Calculated properties

Crystal; Symmetry; System; Method; Result
Rb₂BaBr₄; I4̄2d, No. 122; -; full matrix elements in PBEsol, on HSE06's bands; "μn computed using full matrix elements 36 cm2/V·s; full-matrix-element hole mobility 1 cm2/V·s"
Sc₂SiTe; Cmcm, No. 63; -; r²SCAN; "mass density 4.61 g/cm^3; E_hull (compound itself excluded from the hull) 27 meV per atom; cohesion energy 4.84 eV per atom; DOS at EF 0.46 per eV per atom"
Ta₄NiGa; I422, No. 97; -; r²SCAN; computed Eg 0.00 eV
(100) Nb₂CuAl₃ surface; P4₃32, No. 212; -; r²SCAN; surface energy 2.39 J/m²
ordered Sn₀.₂₅Si₀.₇₅; Pm3̄m, No. 221; -; r²SCAN; K0 69 GPa
AlB2-type terbium diboride; -; -; phonons alone in r2SCAN, at 300 K; "r2SCAN electron mean free path at 300 K, including any spin-orbit correction 8.4 nm; intrinsic (phonon-limited) resistivity ρe-ph at T = 300 K (r²SCAN plus SOC correction, if any) 16.55 uOhm cm"
Sr₅MoN₅; C2/m, No. 12; temperature: 300, mass of: Mo, mass: 52.0; Boltzmann equation in r2SCAN+rVV10, with Mo's mass set to 52; "wave-like tunneling fraction of the lattice thermal conductivity at 300 K from the Boltzmann transport equation in r2SCAN with the mass of one element altered 11.83 %; four-phonon contribution to the total scattering rate of heat-carrying phonons at 300 K with one element's mass modified (BTE, r2SCAN) 7.2 %; phonon MFP at 50% κL accumulation at 300 K from the r2SCAN BTE with the atomic mass of one element modified 36.5 nm; κL along a at 300 K (BTE, r2SCAN, one element's mass modified) 2.41 W/mK; κL along b at 300 K (r2SCAN, phonon BTE, modified mass for one element) 2.57 W/mK; κph ∥ c (300 K, phonon BTE, DFT-r2SCAN, modified mass for one element) 1.48 W/mK"
BaSr₂Sn₃O₉; C2, No. 5; -; HSE06; computed Eg 3.28 eV
Ga₈BiAs₇; F4̄3m, No. 216; start: HSE06; GW (G0W0@HSE06); computed Eg 0.74 eV
Mg₂Ni₃O₈; C2/m, No. 12; -; r2SCAN+U; four-phonon contribution to the total scattering rate of heat-carrying phonons at 300 K (BTE, r2SCAN+U) 4.2 %
L21 Co₂CrGa; -; -; r²SCAN; "shear modulus of elasticity 94 GPa; E 247 GPa"
Dy₂Cr₂Fe₁₂Al₃; R3̄m, No. 166; -; r²SCAN; cell volume per atom 13.9 A^3/atom